DFT results

Compound & Symmetry & System & Method & Theoretical band gap [eV] & measured \\
\hline
ordered Ga$_{0.75}$Al$_{0.25}$N & P3m1, #156 & -1.6% [0001] uniaxial strain & PBEsol+D3 & 2.52 & Ga0.75Al0.25N (alloy): optical gap 4.2 eV (film, nanostructure, 10 K, approximate absorption edge, waveguide layer in GaN quantum dot heterostructure, photoluminescence excitation) \\
AlRu$_{2}$Ta & P4/mmm, #123 & - & r2SCAN & 0.00 & - \\
HfZn$_{2}$GeO$_{6}$ & R3, #146 & - & HSE06@PBE & 4.64 & - \\
Pd2InAl3 & Fmm2 & +2% biaxial strain in the (100) plane, other dimensions held & PBEsol & 0.00 & - \\
Ti$_{3}$WSi$_{4}$ & Pmm2, #25 & 8 GPa & LDA & 0.00 & - \\
SiGe5N8 & Pm & -2% biaxial strain in the (010) plane & HSE06@PBE & 4.30 & - \\
chalcopyrite-type zinc tin diphosphide & - & - & HSEsol & 1.63 & band gap 1.45 eV (chalcopyrite) \\
AlN & Fm-3m & -1% biaxial strain in the (001) plane & r2SCAN & 5.25 & unstrained AlN (2H, P63mc): band gap 6.2 eV (300 K) \\